Within PBE, HfSiO4 (hafnium(IV) silicate) (I-4m2) (remark: doubtful) is found to have an electron effective mass of 1.10 mₑ.
Within WC, the neutral Ga_In defect (site 5 of 5) in GaIn5As5Sb (P3m1) (48-site supercell, all Δμ = 0 relative to the elemental phases) (remark: doubtful: it includes the strain energy of another functional's geometry) is found to have a formation energy of -0.1 eV.
B2 ruthenium monoaluminide (110) (Pm-3m) (film 12.6 angstroms in thickness) was studied in PET-OMAD-S (machine-learned potential), where its surface energy γ equals 2.3 J/m2.
Within PBE, the Nb_W defect (site 3 of 3) in ordered W0.75Mo0.25O3 (P4) (sublattice concentration 1/6) (remark: doubtful) is found to have a substitution energy E_sub of 0.0 eV.
A sheet of ScSb3SeTe5 was studied in PBEsol (remark: doubtful), where its ionization potential equals 4.8 eV.
Within r2SCAN, NiPtSi2 (100) (Pmn21) (film 3.5 angstroms in thickness) is found to have an E_vac − EF of 4.6 eV.
The (110) surface of BN (F-43m) (5.1 Å film) was studied in HSE06@PBE, where its calculated VBM–CBM gap equals 4.1 eV. In experiments on bulk BN (cubic, F-43m), the band gap is 6.0 eV (uncertainty 0.5 eV, X-ray emission spectra).
Within MACE-MPA-0 (machine-learned potential), NiCoRu2 (110) (Pmmm) (film 8.4 angstroms in thickness) is found to have a surface energy γ of 2.1 J/m2.
The (11-20) surface of In3GaP4 (R3m) (6.1 Å film) was studied in PBEsol, where its ionization potential equals 5.3 eV.
LiNO2 (Imm2) was studied in HSE06@PBE, where its calculated minimum vertical band gap equals 4.272 eV.
AlMo2WN4 (010) (Cm) (film 7.7 angstroms in thickness) was studied in r2SCAN, where its density of electronic states g(E) within roughly 0.2 eV on either side of the Fermi level equals 0.350 states/eV per atom.
Within PBE, the neutral v_S defect (next to 1 Be) in Be2Cd2S3Te (P3m1) (32-site supercell, all Δμ = 0 relative to the elemental phases) is found to have a formation energy of 1.9 eV.
Within r2SCAN, rutile vanadium(IV) oxide (001) (P42/mnm) (film 4.2 angstroms in thickness) is found to have a total magnetic moment per atom of 0.1 μB per atom.
YAuS2 (11-20) (P3m1) (film 8.8 angstroms in thickness) was studied in r2SCAN, where its electron affinity (EA) equals 3.4 eV.
The (110) surface of zinc-blende ZnSe (F-43m) (4.0 Å film) was studied in PBE, where its surface energy γ equals 0.3 J/m2. In experiments on it, the surface energy is 0.6 J/m² ((110) face, fracture energy, fracture experiments).
BaK3Se2Cl (P4/mmm) was studied in HSE06@PBE, where its calculated largest spacing between adjacent energy levels near the Fermi level equals 1.843 eV and its calculated gap between the highest occupied and lowest unoccupied levels equals 1.843 eV.